First-principles data

Task: estimate the r²SCAN+rVV10 result for the band of the torsion of OH bonded to Si (2 modes per cell) at the reacting site before the step O-H* + SiMe3(NMe2) → O-SiMe3* + HNMe2 on (111) face of silicon with one OH grafted onto each outermost silicon atom (1.2 nm² surface cell) (remark: not checked against measurements; an idealized termination; less sure, as it couples to atoms that were held).
Answer: integrated IR absorption intensity per cell, polarised along the surface normal 0.1 km/mol

Task: estimate the r²SCAN+rVV10 result for the band of the bend of OH bonded to Si (mixed with the Si-O stretch of OH bonded to Si; motion of the slab's own bonds; 2 modes per cell) at the reacting site before the step O-H* + HfBr4 → O-HfBr3* + HBr on hydroxylated (101) face of α-cristobalite SiO2 with 4.9 OH nm⁻² present as single silanols (1.6 nm² surface cell) (remark: not checked against measurements).
Answer: integrated IR absorption intensity per cell, polarised along the surface normal 2.3 km/mol

Task: estimate the r²SCAN+rVV10 result for the band of the rock of CH3 bonded to N (mixed with the antisymmetric N-C stretch of CH3 bonded to N; the 3rd highest in wavenumber of 3 such; one mode per cell) at the reacting site after the step SiMe3(NMe2) → SiMe3* + NMe2* on β-Si3N4(0001) with no adsorbed species (1.5 nm² surface cell) (remark: not checked against measurements; the product may have lower forms).
Answer: integrated IR absorption intensity per cell, polarised along the surface normal 0.0 km/mol

Task: estimate the PBEsol result for the band of the antisymmetric Si-O stretch of O bonded to Ga and Si (mixed with the Ga-O stretch of O bonded to Ga and Si; one mode per cell) at the reacting site after the step O-H* + O-SiH2(NEt2)* → (O)2SiH2* + HNEt2 (earlier: SiH2(NEt2)2 binds at O-H and loses NEt2 as HNEt2) on amorphous InGaZnO4 with 6.9 OH/nm² (1.2 nm² surface cell) (remark: not checked against measurements; one small patch, and a learned potential made the glass; the product may have lower forms; rough, from few k-points).
Answer: in-plane infrared intensity Ix + Iy per cell 280 km/mol

Task: estimate the rev-vdW-DF2 result for the band of the bend of OH bonded to two Hf (the higher in wavenumber of 2 such; one mode per cell) at the reacting site before the step O-H* + InMe3 → O-InMe2* + CH4 on hydroxylated (-111) surface of monoclinic HfO2 with 2.3 terminal OH/nm² and 2.3 bridging OH/nm² (1.3 nm² surface cell) (remark: not checked against measurements).
Answer: integrated IR absorption intensity per cell, polarised along the surface normal 0.2 km/mol